DFT results

* clean InP(110), In atom (in C2H6In; bonded to 2 C, and to P and In of the surface) of reacted InMe3 (split into C2H6In (on In and P) and CH3 (on P)), surface coverage 0.68 nm⁻²: r2SCAN ΔSCF on r2SCAN+rVV10 geometries (remark: not checked against measurements; other products may be lower) core-level In 3d5/2 binding-energy shift (relative to In bonded to 3 C in gaseous InMe3) -2.02 eV, initial-state part of the In 3d5/2 shift (relative to In bonded to 3 C in gaseous InMe3) 0.32 eV, final-state (screening) part of the In 3d5/2 shift (relative to In bonded to 3 C in gaseous InMe3) -2.34 eV
* bixbyite-phase In2O3(111) after hydroxylation, with 3.4 OH/nm² in bridging positions, In atom (in C2H6InO3; bonded to 2 C, and to 2 O of the surface) of the adsorbed product of the step O-InMe2* + O3 → O-InMe(CH2-OOOH)* (earlier: InMe3 binds at O-H and loses Me as CH4), surface coverage 0.56 nm⁻²: r2SCAN ΔSCF on r2SCAN+rVV10 geometries (remark: not checked against measurements; the product may have lower forms) core-level In 3d5/2 binding-energy shift (relative to In bonded to 3 C in gaseous InMe3) -1.26 eV, initial-state part of the In 3d5/2 shift (relative to In bonded to 3 C in gaseous InMe3) -0.07 eV, final-state (screening) part of the In 3d5/2 shift (relative to In bonded to 3 C in gaseous InMe3) -1.19 eV
* clean InAs(110), surface In atom (bonded to 3 As, and to C of the adsorbate; 0.1 Å below the adsorbate-free surface's top heavy atom) beside the adsorbed product of the step ZnEt2 → ZnEt* + Et*, surface coverage 0.64 nm⁻²: HSE06 ΔSCF on r2SCAN+rVV10 geometries (remark: its lab check passed, but had no case like this; the product may have lower forms) core-level In 3d5/2 binding-energy shift (relative to the substrate's own line) -0.26 eV
* AlN(10-10), with one NH2 on each top Al and one H on each top N, In atom (bonded to 3 C, and to N of the surface) of intact adsorbed InMe3, coverage 1.08 per nm²: PBEsol ΔSCF on r2SCAN+rVV10 geometries (remark: not checked against measurements) core-level In 3d5/2 binding-energy shift (relative to In bonded to 3 C in gaseous InMe3) -2.68 eV